[r2SCAN+rVV10] P21/m Ir4Si5(001) on Pm-3n Nb3Sn(100): ideal work of separation = 3.77 J/m², minimum atom–atom distance between film and substrate = 2.48 Å, ΔΦ (Ir₄Si₅ relative to Nb₃Sn) = 0.869 eV